Simulation summary

Crystal  Symmetry  System  Functional  Result  experiment
CrMoN₃Nb  Imm2  -  optB88-vdW  net spin moment 0.45 μB per atom  -
AlGaP₂  R3m  (0001) plane strained biaxially by +1.2%  DFT-PBEsol  strain-induced change in total energy 3.262 meV/atom; mean biaxial stress (tension positive) 2.210 GPa  -
cubic zinc telluride  -  (001) plane strained biaxially by +2.4%  DFT-PBEsol  crystallographic density Dx 5.624 g/cc; average nearest-neighbour interatomic distance 2.647 Å; minimum distance from Te to its nearest neighbors 2.647 Å; distance from Te to its farthest first-shell neighbor 2.647 Å; out-of-plane strain ε⊥ for the (001) orientation -2.748 %  unstrained ZnTe (F-43m): density = 5.72 g/cm³
MoW  Cmmm  -  vdW-DF-cx  total DOS at the Fermi energy 0.525 states/eV per atom; average Fermi velocity 8.161 10⁵ m/s  -
CoPd  P-6m2  uniaxial [0001] strain of -0.75%  DFT-PBEsol  net spin moment 1.12 μB per atom  unstrained CoPd (Fm-3m): saturation moment per atom = 1.16 μB (extrapolated to 0 K and infinite field, magnetic induction)
rutile-type zirconium oxide  -  (001) plane strained biaxially by -0.5%  DFT-PBEsol  unit-cell edge length a 4.829 Å; unit-cell parameter c 3.254 Å; crystallographic density Dx 5.392 g/cc; average nearest-neighbour interatomic distance 2.089 Å; minimum distance from O to its nearest neighbors 2.089 Å; distance from O to its farthest first-shell neighbor 2.099 Å  unstrained ZrO2 (baddeleyite, P21/c): density = 5.826 g/cm³
O₄TiW  Cmmm  at 2.5 GPa  DFT-PBEsol  near-Fermi-level density of states (DOS, window half-width ≈ 0.2 eV) 0.578 states/eV per atom  -
GePd₂Pt₂Si  Cm  uniaxial [010] strain of -1.2%  DFT (r2SCAN)  unit-cell edge length a 7.301 Å; b-axis length 3.908 Å; unit-cell parameter c 13.49 Å; crystallographic density Dx 12.23 g/cc; average nearest-neighbour interatomic distance 2.457 Å; minimum distance from Pd to its nearest neighbors 2.431 Å  -